Simulation summary

Within DD-r²SCAN, substitutional iridium in diamond (carbon) (M_tot = 0 μ_B at q = +1, M_tot = 1 μ_B at q = 0) (remark: such values missed their lab check) is found to have a structural relaxation energy of the q = +1 state from the atomic positions of the q = 0 state of 0.33 eV, a Huang–Rhys factor on the q = +1 potential energy surface, starting from the q = 0 structure of 11, an effective phonon energy at charge +1, +1/0 configuration coordinate of 31 meV, a structural relaxation energy of the q = 0 state from the atomic positions of the q = +1 state of 0.29 eV, a Huang–Rhys factor on the q = 0 potential energy surface, starting from the q = +1 structure of 10 and an effective phonon energy at charge 0, +1/0 configuration coordinate of 28 meV.